1. Ca$_{2}$Rh$_{3}$Zn (R$\bar{3}$m), neutral Rh vacancy, 24-atom supercell: DFT-r2SCAN average outward breathing displacement of the defect's nearest neighbours 0.014 angstrom, maximum host-atom displacement 0.065 angstrom
2. AgCu$_{2}$GaTe$_{4}$ (Amm2): DFT-r2SCAN electronic density of states near the Fermi level (within about 0.4 eV) 0.478 states/eV per atom
3. KY$_{2}$MnO$_{5}$ (Immm): DFT-PBEsol magnetization M 0.44 μ_B/atom
4. BaFeS$_{2}$O$_{8}$ (P$\bar{3}$), neutral S vacancy, 36-atom supercell: PBEsol+DMFT max. long-lived d moment (PM state) 4.020 μB, highest instantaneous on-site magnetic moment of the d electrons 4.127 μB
5. ZrW$_{4}$O$_{12}$ (I4/mmm), substitutional Mo impurity at the W site, 1 in every 8 substituted: vdW-DF2 substitution energy 0.24 eV
6. BeP2 (P21/c): DFT-PBEsol theoretical band-gap energy 0.88 eV
7. Ba$_{2}$PtAuAl$_{4}$ (Amm2), (010) facet, 4.3 Å thick film: DFT-HSE06 theoretical band-gap energy 0.00 eV
8. ordered Rb$_{0.5}$K$_{0.5}$PtO$_{2}$ (Amm2): DFT-PBEsol bulk modulus 32 GPa
9. Ni$_{6}$Zn$_{2}$C (Fm$\bar{3}$m), (111) facet, 16.6 Å thick film: r2SCAN+rVV10 theoretical band-gap energy 0.00 eV
10. beta-Ag$_{2}$HgI$_{4}$, neutral Ag vacancy (site 1 of 2), 35-atom simulation cell, with respect to the elemental phases: DFT-PBEsol defect formation energy 0.77 eV
11. BaSr$_{2}$Au$_{3}$Zn$_{6}$Ga$_{3}$ (Fmm2): MACE-MPA-0 (machine-learned potential) average volume per atom 22.1 A^3/atom
12. CsLiSeO$_{4}$ (F$\bar{4}$3m): DFT-r2SCAN formation energy per atom -1.56 eV/atom
13. ordered AlP$_{0.125}$As$_{0.625}$Sb$_{0.25}$ (Pm), neutral Al vacancy (site 6 of 8), 64-atom supercell: DFT-r2SCAN theoretical largest E$_{g}$ near the Fermi energy 1.110 eV, theoretical energy separation between the highest filled and lowest empty states 0.000 eV
14. SrPdNiGa$_{5}$ (Imm2), (010) facet, 10.7 Å thick film: DFT-PBEsol vacuum work function 3.98 eV
15. ordered Sn$_{0.1875}$Ge$_{0.1875}$Si$_{0.625}$ (Cm), substitutional As impurity at the Ge site (site 1 of 3), 1 in every 6 substituted: DFT-r2SCAN substitution energy 0.31 eV
16. Ag$_{2}$HgGeS$_{3}$Te (Cm), substitutional Cl impurity at the Te site, 1 in every 4 substituted: DFT-HSE06 theoretical largest E$_{g}$ near the Fermi energy 0.672 eV, theoretical energy separation between the highest filled and lowest empty states 0.000 eV
17. La3Au2As4 (C2/m): DFT-PBEsol average volume per atom 23.9 A^3/atom
18. MnIr$_{5}$Sn$_{6}$ (P321), distant dopant pair: DFT-HSE06 (remark: doubtful: it includes the strain energy of another functional's geometry) pair interaction energy (negative = attractive) 0.132 eV
19. ordered Sb$_{2}$Se$_{0.5}$Te$_{2.5}$ (Imm2), (100) facet, 6.5 Å thick film: DFT-r2SCAN surface energy per unit area 0.18 J/m^2
20. RbSbF$_{3}$Br (P$\bar{1}$), substitutional Ge impurity at the Sb site, 1 in every 6 substituted: TASK net spin magnetization integrated over the cell 1 μB, largest on-site spin moment 0.398 μB
21. CoPt$_{3}$ (Pm$\bar{3}$m), substitutional Na impurity at the Pt site, 1 in every 24 substituted: HISS electronic density of states near the Fermi level (within about 0.4 eV) 0.445 states/eV per atom, spin polarisation near the Fermi level -6.34 %, net spin magnetization integrated over the cell 25.62 μB, largest on-site spin moment 2.538 μB
22. Pt$_{5}$Pd$_{3}$ (R$\bar{3}$m), neutral Pt vacancy (site 1 of 3), 32-atom supercell: DFT-PBEsol electronic density of states near the Fermi level (within about 0.4 eV) 1.581 states/eV per atom
23. InGeTe3, sheet: rSCAN conduction band minimum below the vacuum level 4.36 eV
24. BaSb2B2O7 (R32), As substituting for Sb, 1 in 8: DFT-r2SCAN lattice parameter a 5.078 angstrom, c-axis length 22.02 angstrom, mean dopant-site bond length (CN = 3) 1.778 angstrom, ΔV/V (per-atom volumes) -1.009 %
25. Ag2CdSnSe4 (I-42m), P substituting for Se, 1 in 20: DFT (LDA) (remark: doubtful: the moment doesn't fit the electron count, so bands are partly filled on this k-mesh) net spin magnetization integrated over the cell 0.791 μB, largest on-site spin moment 0.256 μB
26. Ca$_{2}$MnI$_{6}$, substitutional Te impurity at the I site in a sheet, 1 in every 24 substituted: DFT-PBEsol substitution energy 1.84 eV
27. KLi$_{2}$SbSe$_{4}$ (I$\bar{4}$2m), (100) facet, 3.5 Å thick film: HSE12 conduction band minimum below the vacuum level 3.40 eV
28. SrAu$_{2}$SiSe$_{4}$ (I222): r2SCAN+D4 orientationally averaged effective hole mass (harmonic average) 0.482 m_0
29. Ag$_{5}$Cu (P$\bar{3}$m1), substitutional Li impurity at the Cu site, 1 in every 4 substituted: r2SCAN+rVV10 electronic density of states near the Fermi level (within about 0.4 eV) 0.238 states/eV per atom
30. CuGa2Te4 (I-42m), (101) surface, 10.3 Å film: vdW-DF-cx (remark: doubtful: it includes the strain energy of another functional's geometry) surface energy per unit area 0.56 J/m^2
31. Re$_{3}$SnS$_{4}$Te$_{4}$ (R3m), substitutional Bi impurity at the Te site (next to 2 Re and 1 Sn), 1 in every 16 substituted: DFT-HSE06 electronic density of states near the Fermi level (within about 0.4 eV) 0.330 states/eV per atom
32. SrAgIn (P$\bar{6}$2m), (10$\bar{1}$0) facet, 6.7 Å thick film: DFT-HSE06 theoretical band-gap energy 0.00 eV